{"formula": "freestanding rutile-type SnO2 (P42/mnm) nanosheet with (100) faces and a thickness of 2 cation layers", "case": "bare", "xc": "r2SCAN+rVV10", "remark": "not checked against measurements; it may have no barrier to the lower form; only metastable", "E_rel with respect to the lowest minimum located for this film [meV per cation]": 62}